crystal	symmetry	case	method	remark	result
copper	Fm-3m, No. 225	substitutional Ag on the Cu site at the 1/2⟨110⟩ edge dislocation, b = 1/2⟨110⟩, line direction ⟨112⟩, slip plane (111), defect spacing of 8.7 Å along the line	DFT-PBEsol	the same calculation in r2SCAN missed its lab check	binding energy to the dislocation (positive = attractive) 0.28 eV
silicon	Fd-3m, No. 227	Fe interstitial at the 30° Shockley partial dislocation, Burgers vector 1/6⟨112⟩, line along ⟨110⟩, glide plane (111), core structure: glide set, with its core atoms paired along the line, one defect per 15.4 Å of line	DFT-r2SCAN	this method missed its lab check; for the charge and state that HSE06 prefers	binding energy to the dislocation (positive = attractive) at a Fermi level 0.14 eV above the VBM 0.26 eV; binding energy to the dislocation (positive = attractive) at a Fermi level 0.73 eV above the VBM 0.27 eV